willemite-II N4Si3 [I-43d, #220] | r2SCAN (remark: doubtful: it includes the strain energy of another functional's geometry) | ΔE relative to P31c 95.08 meV atom⁻¹